Compound & Space group & Theory & Result \\
\hline
YSi₃ & Cmcm & r²SCAN & interband ε2 (3 eV) 14; interband ε2 (5 eV) 13 \\
Ag₃BiTe₃ & R3̄ & r2SCAN+rVV10 & formation energy -0.11 eV/atom \\
MgMnRh₂ & Fm3̄m & r²SCAN & formation energy -0.47 eV/atom \\
CePt₂In & P6₃/mmc & r²SCAN & mean Bader charge (Ce) 1.63 e; mean Bader charge (Pt) -1.11 e; mean Bader charge (In) 0.60 e \\